Calculated properties

compound & symmetry & theory & result \\
\hline
As$_{5}$P$_{3}$ & P3m1 & HSE06+D3(BJ) & mean density of states in a window of roughly ±0.2 eV centred on E$_{F}$ 0.121 states/eV per atom \\
TiRu & Pnma & r2SCAN meta-GGA & theoretical density 8.323 g/cm^3; ⟨d$_{NN}$⟩ 2.425 Å; lattice parameter a 5.392 Å; lattice parameter b 4.334 Å; lattice constant c 5.086 Å; mean bond length between the Ru site and its 11 nearest neighbours 2.741 Å \\
Ni$_{5}$GeSn & P4/mmm & AM05 & atomic volume 12.8 Å³ per atom \\
NbMo$_{7}$C$_{4}$ & P3m1 & HSE06 hybrid DFT & atomic volume 12.4 Å³ per atom \\